First-principles data

Q: What does HSE06 hybrid DFT give for the C(Si)–F(i) center in 4H-SiC (P63mc, No. 186) (remark: the host may rearrange around C_Si–F_i(0); C_Si–F_i can rearrange into a lower defect)?
A: The pair binding energy (neutral pair from neutral constituents, positive means attraction) is 1.22 eV.